Simulation summary

Formula	Case	Functional	Remark	Gallium 2p3/2 core-electron binding energy shift (ΔCEBE) from the same level in the substrate [eV]
amorphous InGaZnO4 with 6.9 OH per nm²	surface Ga atom (bonded to 4 O, and to N of the adsorbate; 0.8 Å below the adsorbate-free surface's top heavy atom) beside intact adsorbed Hf(NMe2)4, coverage 0.86 per nm²	HSE06 ΔSCF on r2SCAN+rVV10 geometries	its lab check passed, but had no case like this; one small patch, and a learned potential made the glass; the surface is metastable, as it has a lower form	0.05